crystal & symmetry & case & theory & remark & result \\
\hline
orthorhombic ordered Na0.6Li0.4I & Imm2 & - & MACE-MPA-0 (machine-learned potential) & without LO-TO splitting & ω_max(Γ) 309 cm⁻¹ \\
rhombohedral Au2BaGa & R-3m & - & MS-B86bl & - & E_form -0.61 eV/atom \\
Sc2PbSnO6 & R3 & +2% biaxial strain in the (0001) plane & PBEsol & - & cell volume per atom 13.2 Å3/atom \\
CuAl3P2Se2 & P-4m2 & - & PBEsol & - & θD from the mean sound velocity 378.4 K \\
tetragonal AsCuIn2Te2 & I-4m2 & - & BEEF-vdW & - & lowest ω_opt(Γ) (< 0 if imaginary) 42.23 cm⁻¹ \\
hexagonal Al6RuZn2 & P-62m & - & TM & - & E_form -0.17 eV/atom \\
monoclinic Fe2NiPd3 & C2/m & - & r2SCAN & - & cell volume per atom 13.5 Å3/atom \\
orthorhombic InRbSe & Cmcm & - & r2SCAN & - & E_form -0.97 eV/atom \\
orthorhombic PdPtRhY & Pmmm & - & r²SCAN+SOC & - & E_form -0.78 eV/atom \\
trigonal ordered CsYS1.5Te0.5 & P3m1 & - & r2SCAN & without LO-TO splitting & ω_max(Γ) 286 cm⁻¹ \\
LaBiO2I2 & P4mm & - & r²SCAN+rVV10 & - & cell volume per atom 25.5 Å3/atom \\
RbMgSbCl6 & P312 & - & r2SCAN & - & E_form -1.68 eV/atom \\
ScZnAsO & P4/nmm & - & LAK & - & computed E_gap 0.85 eV \\
NbGa3 & I4/mmm & +1.6% uniaxial strain along [001] & PET-OMat-S (machine-learned potential) & - & strain energy 2.934 meV atom⁻¹; uniaxial stress (tension positive) 3.569 GPa \\
rhombohedral germanium carbide & R-3m & (10-10)-plane biaxial strain: -1.5% & r2SCAN & - & cell volume per atom 12.0 Å3/atom \\
cubic CuPt & Pm-3m & - & r2SCAN & without LO-TO splitting & ω_max(Γ) 212 cm⁻¹ \\
tetragonal CHfMo3N3 & P4mm & lattice fixed to that of Ti3HfCN3 & MS1 & - & density of electronic states g(E) within roughly 0.2 eV on either side of the Fermi level 0.529 states/eV per atom \\
FrNS3 & R3m & - & PBEsol & - & E_form -0.02 eV/atom \\
hexagonal AlCNbZr & P6_3mc & - & HSE06 & - & lowest ω_opt(Γ) (< 0 if imaginary) 80.07 cm⁻¹ \\
monoclinic F8InPt2 & C2/m & (010)-plane biaxial strain: +3% & r2SCAN & - & longest Pt bond length in the first coordination shell 2.048 Å \\
orthorhombic Co3Ni & Pmmm & - & MACE-MPA-0 (machine-learned potential) & - & bulk modulus B 215 GPa \\
Ca2LaO3 & P-3m1 & - & HSE06 & - & cell volume per atom 14.8 Å3/atom \\
orthorhombic Al2GaSb3 & Imm2 & - & MACE-MPA-0 (machine-learned potential) & - & cell volume per atom 29.9 Å3/atom \\
tetragonal Fe3Si4 & I4/mmm & - & PBEsol & - & computed E_gap 0.00 eV \\